Simulation summary

With r²SCAN, we obtain for D022 titanium trialuminide (absolute temperature 300 K) a κ-weighted median phonon group velocity for transport along the most conductive direction of 2.8 km s⁻¹ and a median relaxation time τ of the heat carriers in the direction of maximum thermal conductivity of 10 ps.

With r²SCAN, we obtain for KZn(CO3)F (P-6c2) a specific heat at constant volume at 298 K of 0.680 J/g·K.

With r²SCAN, we obtain for the hafnium aluminum tin carbide Hf4AlSnC2 (P-6m2, #187) an a-axis plasma energy of 4.7 eV and a c-axis plasma frequency of 3.2 eV.

Calculations on Mo1 O7 Te2 (P21/c, #14) with r²SCAN yield a Mo root mean square displacement (1D RMSD) at 0 K of 0.038 Å, a Te root mean square displacement (1D RMSD) at 0 K of 0.035 Å and an O root mean square displacement (1D RMSD) at 0 K of 0.063 Å.

Calculations on sulvanite-type copper tantalum selenide with r²SCAN yield a largest electro-optic tensor element rij of 0.79 pm/V, a largest product of the cubed refractive index and the Pockels coefficient of 13.2 pm/V, a largest electro-optic n³r normalised to the permittivity along the field of 1.94 pm/V and a real part of the refractive index of 2.562.

With r²SCAN, we obtain for monoclinic Y2MoO6 (remark: without LO-TO splitting) a maximum zone-center phonon frequency (no LO-TO splitting) of 874 1/cm.

Calculations on As2 Ga2 O7 Sr1 (R32, #155) with r²SCAN (remark: signs depend on the cell's orientation) yield a NLO coefficient d11 of 2.23 pm/V.

Calculations on barium cobalt niobate (Ba3CoNb2O9) (P-3m1, #164) with r2SCAN+U yield a root mean square atomic displacement (O, ∥ c, 298 K) of 0.085 Å and an rms displacement of O perpendicular to c at 298 K of 0.085 Å.

With r2SCAN + SOC, we obtain for n-type carriers in lanthanum copper oxide LaCuO2 (P63/mmc, #194) a Seebeck coefficient S at T = 900 K and doping concentration 1e+18 cm⁻³ of -756 uV/K, a Seebeck coefficient S at T = 900 K and doping concentration 1e+19 cm⁻³ of -558 uV/K, a Seebeck coefficient S at T = 900 K and doping concentration 1e+20 cm⁻³ of -360 uV/K and a Seebeck coefficient S at T = 900 K and doping concentration 1e+21 cm⁻³ of -170 uV/K.

Calculations on Mo1 O12 Se3 Y2 (P-1, #2) with r²SCAN (remark: without LO-TO splitting) yield a maximum zone-center phonon frequency (no LO-TO splitting) of 940 1/cm.

Calculations on bismuth selenochloride (BiSeCl) (Pnma, #62) with r2SCAN and r2SCAN+rVV10 yield an ion-clamped dielectric constant of 8.02, an ε_ionic of 26.0, a real part of the refractive index of 2.83, a birefringence of 0.474, a sub-gap reflectivity R of 0.228 and an electronic polarisability of 13.3 Å³ per formula unit.

With r2SCAN+rVV10, we obtain for GdScBr6 (C2) (at 300 K) a lattice thermal conductivity (kL) of 0.63 W/(m·K), a κL (isotopically pure) of 0.63 W/(m·K), a polycrystalline lattice thermal conductivity (100 nm grain size) of 0.52 W/(m·K), a lattice thermal diffusivity of 0.51 mm²/s, a CV of 1.22 MJ/(m³ K) and an anharmonic phonon line width in % of frequency (heat-capacity-weighted average) of 3.2.

With r2SCAN + SOC, we obtain for holes in magnesium zinc tin arsenide MgZnSn2As4 (I-4, #82) (remark: The undoped crystal's own electrons and holes change the coefficient by 10 μV/K or more up to 10¹⁹ per cm³ at 900 K, and the second set's often at heavier doping and lower temperature too. Those values hang on the gap, and on giving electrons and holes the same relaxation time. r2SCAN usually makes a gap too narrow. HSE06 gives these bands a gap of 0.93 eV) a peak thermoelectric power factor per relaxation time at 300 K for a thermopower magnitude of 100 μV/K or more of 6.8 ×10¹⁰ W/(m K² s) and a peak thermoelectric power factor per relaxation time at 600 K for a thermopower magnitude of 100 μV/K or more of 30 ×10¹⁰ W/(m K² s).

Calculations on n-type carriers in silver cadmium tin sulfide Ag2CdSnS4 (Pm, #6) with HSE06 + SOC yield a Seebeck coefficient S at T = 900 K and doping concentration 1e+18 cm⁻³ of -196 uV/K, a Seebeck coefficient S at T = 900 K and doping concentration 1e+19 cm⁻³ of -221 uV/K and a Seebeck coefficient S at T = 900 K and doping concentration 1e+20 cm⁻³ of -110 uV/K.

Calculations on CdZnGe2P4 (I-4) (at 600 K) with r²SCAN yield a median phonon MFP for thermal transport of 170 nm, a median group speed of heat-conducting phonon modes of 2.8 km s⁻¹ and a median heat-carrier lifetime of 56 ps.

With HSE06 + SOC, we obtain for Ga3AsSe3 (Cm) an undoped Seebeck coefficient along the best-conducting direction at 900 K of -234 uV/K, a zero-doping Seebeck coefficient at 900 K in the second most conductive principal direction of -745 uV/K and a thermoelectric power of the undoped crystal along its least conducting principal axis at 900 K of -686 uV/K.